indium phosphide (F-43m), Cu interstitial at the In-core 30° Shockley partial dislocation, Burgers vector 1/6⟨112⟩, line along ⟨110⟩, glide plane (111), core structure: glide set, with its core atoms paired along the line, one defect per 16.7 Å of line by r2SCAN meta-GGA → distance between copper and its closest atom in the bulk, charge +1 2.38 angstrom, Lowdin charge of Cu, bulk defect in charge state +1 0.81 e